Simulation summary

crystal; symmetry; system; functional; lattice parameter along the a axis [Å]; lattice parameter c [Å]; density ρ [g/cm^3]; mean nearest-neighbor separation [Å]
NaMgAsO4; I-4; at 20 GPa; HSE; 5.129; 6.037; 3.893; 1.760